Task: estimate the WC result for orthorhombic LaLuRh5B4 (Fmm2, orthorhombic) (remark: doubtful: it includes the strain energy of another functional's geometry).
Answer: mixing enthalpy with respect to Fmmm La2Rh5B4 and Fmmm Lu2Rh5B4 15.19 meV/atom